Crystal, Symmetry, System, Method, Remark, Surface energy γ [J m⁻²]
Sn2TcO6, Pbcn, (100) surface, r2SCAN, -, 1.19
MnFe5, F-43m, (110) surface, r2SCAN, -, 2.03
rock-salt NiO, -, (100) facet, r2SCAN, -, 1.13
ordered In0.2Al0.8N, "P21, no. 4", (100) facet, r2SCAN, -, 2.13
Ta2MnCo3, "P63/mmc, no. 194", (10-12) facet, r²SCAN+rVV10, -, 3.08
Bi2Cu4Te3Se2, "R-3m, no. 166", (0001) facet, r2SCAN, -, 0.04
PbBiTe3, R-3, (10-17) surface, r²SCAN+rVV10, perhaps lowered by a distortion, 0.20
Sm4AsS3, "C2/m, no. 12", (101) facet, r2SCAN, -, 0.70
Rb2AuBi, Cmcm, (110) surface, r2SCAN, -, 0.28
Th14Hf7TiO44, "P1, no. 1", (010) facet, r2SCAN, -, 1.35
BiHfTaO6, "Pna21, no. 33", (001) facet, r2SCAN, -, 1.01
Pd6S, "P-31c, no. 163", (11-22) facet, r2SCAN, -, 1.20
Cs3SI, P4/nmm, (201) surface, r2SCAN, -, 0.12
MgVMo3N6, "P-6c2, no. 188", (11-23) facet, PBEsol, -, 2.31
CdZnSnSb2Te, P3m1, (01-13) surface, r²SCAN+rVV10, -, 0.51
TaNb4Fe4P4, "I4/m, no. 87", (211) facet, r2SCAN, -, 2.21
Mn3Ni4Ge, "P4/mmm, no. 123", (101) facet, r2SCAN, -, 1.85
BiPa2S6, "C2/m, no. 12", (401) facet, r²SCAN+rVV10, -, 0.33
MnGaN2, I-42d, (101) surface, r2SCAN, -, 1.84
CaLu2(NO3)8, "I-4, no. 82", (100) facet, r2SCAN, perhaps lowered by a distortion, 0.14
Fe3Al4Si, "C2/c, no. 15", (101) facet, r2SCAN, -, 0.87
Co3NiAlSi3, R3, "(2-1-13) surface, no spin", r2SCAN, -, 2.15
TeO2, "P21/c, no. 14", (011) facet, r²SCAN+D4, perhaps lowered by a distortion, 0.22
Fe4Rh3Pd, "P4/mmm, no. 123", (104) facet, r2SCAN, -, 1.91
Cs2LaF5, "Pnma, no. 62", (101) facet, r2SCAN, -, 0.19
Nb3Mn3AlSi2, P-62m, (10-10) surface, r2SCAN, -, 2.22
Ca2MnAl3, "P4332, no. 212", (110) facet, r2SCAN, -, 1.09
Co2NiGa3, "P-3m1, no. 164", (11-20) facet, r2SCAN, -, 1.49
Mo3B, "Cmcm, no. 63", (131) facet, r2SCAN, -, 3.02
Bi2Sb2S3, "R-3m, no. 166", (0001) facet, r²SCAN+rVV10, -, 0.18
LaTiN2, "P4/nmm, no. 129", (101) facet, r2SCAN, -, 1.30
TiBe3O, "P3, no. 143", (0001) facet, r2SCAN, -, 1.83